Simulation summary

Q: What does PBE give for zinc-blende BiGa?
A: The volume is 33.6 Å³/atom.

Q: What does PBE give for AsCoO3 in P4mm (at a pressure of 5 GPa)?
A: The volume is 10.5 Å³/atom.